MoRb2O2F4 [Ama2, #40]
functional: r2SCAN + spin-orbit coupling
valence-band spin splitting: 0.00 meV
conduction-band spin splitting Δc: 3 meV

C14H11NO4S [P-1, #2]
functional: r2SCAN + spin-orbit coupling
valence-band spin splitting: 0.00 meV
valence-band spin-splitting constant: 0.00 eV Å
conduction-band spin splitting Δc: 0.00 meV
conduction band spin splitting parameter αc: 0.00 eV Å

C12H22N2O2S2 [P-1, #2]
functional: r2SCAN + spin-orbit coupling
valence-band spin splitting: 0.00 meV
valence-band spin-splitting constant: 0.00 eV Å
conduction-band spin splitting Δc: 0.00 meV
conduction band spin splitting parameter αc: 0.00 eV Å

C11H6O4 [P-1, #2]
functional: r2SCAN + spin-orbit coupling
valence-band spin splitting: 0.00 meV
valence-band spin-splitting constant: 0.00 eV Å
conduction-band spin splitting Δc: 0.00 meV
conduction band spin splitting parameter αc: 0.00 eV Å

TiIn2O3 [Pnma, #62]
functional: r2SCAN + spin-orbit coupling
valence-band spin splitting: 0.00 meV
valence-band spin-splitting constant: 0.00 eV Å
conduction-band spin splitting Δc: 0.00 meV
conduction band spin splitting parameter αc: 0.00 eV Å

Cs2USb2S6 [C2/m]
functional: r2SCAN + spin-orbit coupling
valence-band spin splitting: 0.00 meV
valence-band spin-splitting constant: 0.00 eV Å
conduction-band spin splitting Δc: 0.00 meV
conduction band spin splitting parameter αc: 0.00 eV Å

Ga2MgBa2As4 [C2/m, #12]
functional: r2SCAN + spin-orbit coupling
valence-band spin splitting: 0.00 meV
valence-band spin-splitting constant: 0.00 eV Å
conduction-band spin splitting Δc: 0.00 meV
conduction band spin splitting parameter αc: 0.00 eV Å

PbInS2Cl [P21/m]
functional: r2SCAN + spin-orbit coupling
valence-band spin splitting: 0.00 meV
valence-band spin-splitting constant: 0.00 eV Å
conduction-band spin splitting Δc: 0.00 meV
conduction band spin splitting parameter αc: 0.00 eV Å

ordered FeSe0.5S1.5 [Pm, #6]
functional: r2SCAN + spin-orbit coupling
valence-band spin splitting: 4 meV
conduction-band spin splitting Δc: 0.00 meV

Hg2K3Cl7 [I4/mmm, #139]
functional: r2SCAN + spin-orbit coupling
valence-band spin splitting: 0.00 meV
valence-band spin-splitting constant: 0.00 eV Å
conduction-band spin splitting Δc: 0.00 meV
conduction band spin splitting parameter αc: 0.00 eV Å

Li3IBr2 [Imm2, #44]
functional: r2SCAN + spin-orbit coupling
valence-band spin splitting: 0.00 meV
conduction-band spin splitting Δc: 0.00 meV

C10H8CdCl4N2 [P21/c]
functional: r2SCAN + spin-orbit coupling
valence-band spin splitting: 0.00 meV
valence-band spin-splitting constant: 0.00 eV Å
conduction-band spin splitting Δc: 0.00 meV
conduction band spin splitting parameter αc: 0.00 eV Å

Y2SiCl2 [P-3m1, #164]
functional: r2SCAN + spin-orbit coupling
valence-band spin splitting: 0.00 meV
valence-band spin-splitting constant: 0.00 eV Å
conduction-band spin splitting Δc: 0.00 meV
conduction band spin splitting parameter αc: 0.00 eV Å

Pd3P2S8 [P-3m1]
functional: r2SCAN + spin-orbit coupling
valence-band spin splitting: 0.00 meV
valence-band spin-splitting constant: 0.00 eV Å
conduction-band spin splitting Δc: 0.00 meV
conduction band spin splitting parameter αc: 0.00 eV Å

Ga4La2Ba6O15 [Cc, #9]
functional: r2SCAN + spin-orbit coupling
valence-band spin splitting: 0.00 meV
conduction-band spin splitting Δc: 0.00 meV

CdAgYCl6 [P-31c, #163]
functional: r2SCAN + spin-orbit coupling
valence-band spin splitting: 0.00 meV
valence-band spin-splitting constant: 0.00 eV Å
conduction-band spin splitting Δc: 0.00 meV
conduction band spin splitting parameter αc: 0.00 eV Å